Calculated properties

Compound; Space group; Functional; Result
CaSn2; R-3m; r2SCAN+SOC; DOS within ~0.4 eV of E_F 0.191 states/eV per atom
Mn6Ge2P; P-62m; r²SCAN; "DOS within ~0.4 eV of E_F 0.484 states/eV per atom; spin polarization around the Fermi energy -45.79 %; max. atomic spin moment m_s 3.182 μB"